Simulation summary

the RPA on the bulk modulus (on r2SCAN's orbitals) gives ScZr2N3 [No. 71] a random phase approximation (RPA) bulk modulus B of 249 GPa.
r2SCAN predicts that Fe3Co [P4/mmm] has a mean atomic volume of 12 Å^3/atom.